Computed values

Ni2MoO6 [P321]
functional: r²SCAN+U
largest atomic magnetic moment: 1.60 μ_B
μ_0M_s: 0.26 T
FM stabilisation energy against the most favourable competing order: 12 meV per magnetic atom

EuIn11Ge6Te35I [#1]
functional: r²SCAN+rVV10
remark: the magnetic order is undecided
largest atomic magnetic moment: 6.88 μ_B
μ_0M_s: 0.04 T
FM stabilisation energy against the most favourable competing order: 0.0 meV per magnetic atom